{"formula": "low-density amorphous structure of InGaZnO4 at 4.75 grams per cubic centimetre", "case": "O atom (bonded to 1 In, 1 Ga and 1 Zn; to 2 In, 1 Ga and 1 Zn without the defect; 3.53 Å from the defect) at an O vacancy holding two H (charge 0; as two H on metals; the missing O was bonded to 2 In and 1 Zn; nearest metals In at 2.1 Å, In at 2.5 Å, Zn at 2.5 Å, Zn at 2.6 Å and Zn at 3.7 Å)", "xc": "r2SCAN", "remark": "such values missed their lab check; a learned potential made the glass", "quadrupole coupling C_Q of ¹⁷O [MHz]": 4.26, "field-gradient asymmetry η": 0.01}
{"formula": "reaction CH2CHCCH* + O* → CHCHCCH* + OH* on the Ru(10-15) surface", "xc": "harmonic transition-state theory on optB88-vdW//rev-vdW-DF2", "remark": "the same calculation in rev-vdW-DF2 missed its lab check on barriers", "log10 of the forward rate constant in s⁻¹ (200 °C, per site at unit coverages)": -1.8, "log10 of the forward rate constant in s⁻¹ (300 °C, per site at unit coverages)": 0.7, "log10 of the forward rate constant in s⁻¹ (400 °C, per site at unit coverages)": 2.5, "log10 of the backward rate constant in s⁻¹ (300 °C, per site at unit coverages)": 2.7}